trigonal intermetallic AuBi (P3m1, No. 156)
functional: PBE
DOS within ~0.4 eV of E_F: 0.471 states/eV per atom

monoclinic zirconium titanium nitride (ZrTi₂N₃) (C2/m, No. 12), Immm order
functional: LDA
DOS within ~0.4 eV of E_F: 0.428 states/eV per atom

Mo6AgS8 (R-3), -0.75% uniaxial strain along [1-100]
functional: PBE
remark: doubtful
DOS within ~0.4 eV of E_F: 0.532 states/eV per atom

monoclinic tantalum niobium titanium carbide (Ta₃NbTi₂C₆) (Pm, No. 6), +0.75% biaxial strain in the (001) plane
functional: PBE
DOS within ~0.4 eV of E_F: 0.324 states/eV per atom
E_strain: 2.245 meV per atom
average in-plane stress (tensile positive): 4.439 GPa

orthorhombic Si₇C₄Ge₃ (Imm2, No. 44)
functional: PBE
DOS within ~0.4 eV of E_F: 0.149 states/eV per atom

hexagonal zirconium cobalt germanide (ZrCo₆Ge₆) (P6/mmm, No. 191), +1.5% biaxial strain in the (0001) plane
functional: LDA
DOS within ~0.4 eV of E_F: 0.748 states/eV per atom
E_strain: 6.339 meV per atom
average in-plane stress (tensile positive): 5.223 GPa

Mo3ReS4Se4 (P3m1), +1% biaxial strain in the (0001) plane
functional: GFN1-xTB (tight binding)
remark: doubtful: it relaxed to a cell whose proportions differ from the given one's by over 8%
DOS within ~0.4 eV of E_F: 0.269 states/eV per atom
E_strain: 1.697 meV per atom
average in-plane stress (tensile positive): 1.596 GPa

monoclinic Zr₅Hf₂CN₆ (Cm, No. 8), -1.2% biaxial strain in the (001) plane
functional: PBEsol
DOS within ~0.4 eV of E_F: 0.286 states/eV per atom
E_strain: 5.763 meV per atom
average in-plane stress (tensile positive): -6.451 GPa

rhombohedral yttrium scandium aluminum arsenide (YScAl₂As₄) (R3̄m, No. 166)
functional: PBE
DOS within ~0.4 eV of E_F: 0.271 states/eV per atom

trigonal Ge₂BiGaTe₅ (P3m1, No. 156), P3m1 order with 10% unlike pairs
functional: optB86b-vdW
DOS within ~0.4 eV of E_F: 0.344 states/eV per atom

trigonal Sc₂TeSe (P3m1, No. 156), -1.6% biaxial strain in the (0001) plane
functional: PBE+D3(BJ)
remark: doubtful: the average over energy may be far from the value at the Fermi level itself, and can even change the other way
DOS within ~0.4 eV of E_F: 0.590 states/eV per atom

hexagonal titanium molybdenum nitride (TiMoN₂) (P6̄, No. 174), +0.8% biaxial strain in the (0001) plane
functional: PBEsol
DOS within ~0.4 eV of E_F: 0.297 states/eV per atom
E_strain: 2.387 meV per atom
average in-plane stress (tensile positive): 4.922 GPa

monoclinic chromium molybdenum nitride (CrMoN₂) (Cm, No. 8)
functional: PBE
remark: doubtful: the cells may differ in a second way, such as a distortion that only some of them made, so their differences needn't come from the stated change
DOS within ~0.4 eV of E_F: 0.534 states/eV per atom

orthorhombic Ge₂SbTe₂I₃ (Cmcm, No. 63)
functional: LDA
DOS within ~0.4 eV of E_F: 0.162 states/eV per atom

trigonal Hf₃SnSe₂Te₆ (P3m1, No. 156)
functional: r2SCAN+rVV10
DOS within ~0.4 eV of E_F: 0.372 states/eV per atom

trigonal AlB₅N₅P (P3m1, No. 156)
functional: r2SCAN+rVV10
DOS within ~0.4 eV of E_F: 0.144 states/eV per atom